orthorhombic WMoN [Pmmn]; LAK (remark: doubtful: it includes the strain energy of another functional's geometry); mixing enthalpy with respect to Pmmn Mo₂N and Pmmn W₂N 11.43 meV/atom